[Fe(C₂O₄)(OH)(H₂O)₃]⁰(aq), octahedral, sextet, ligand bound by 2 carboxyl O; ligand, in any protonation state: oxalate; ωB97M-V/SMD//B3LYP-D4 with no outer waters; min. Wiberg BO for Fe–O(carboxyl): 0.23; highest Fe–O(carboxyl) Wiberg bond order: 0.33; Fe-OH bond order (Wiberg): 0.62; lowest Fe–H2O bond order (Wiberg): 0.18; largest Fe–O(water) Wiberg bond index: 0.19
clean W(110) vs. amorphous SiO₂ with 4.1 OH/nm², initial uptake of (cyclopentadienyl)trimethoxohafnium after the inhibitor acetylacetone (enol) (100 Pa; a layer with a one-molecule gap in each cell wherever it stays), at 10 Pa precursor; transition-state theory on optB88-vdW//r2SCAN+rVV10 (no better than guessing on published processes) (remark: r2SCAN+rVV10 missed its lab check on sticking probabilities; first steps on ideal surfaces, not a film's selectivity; one patch of a glass that a learned potential made; the slab has a lower form; this approach missed its lab check on selectivity; uptake on W(110) is rough); log10 of the W(110)/SiO₂ uptake rate ratio at 250 °C: -3.0; log10 of the W(110)/SiO₂ uptake rate ratio at 350 °C: -4.2